Simulation summary

According to PBEsol, Si<sub>i</sub>[0] in HfCoSi (P4/nmm) (24-atom supercell) has a density of states within about 0.4 eV of the Fermi level of 0.561 states/eV per atom.
According to LDA, GaAl<sub>3</sub>N<sub>2</sub>As<sub>2</sub> (Pm) has a density of states within about 0.4 eV of the Fermi level of 0.055 states/eV per atom.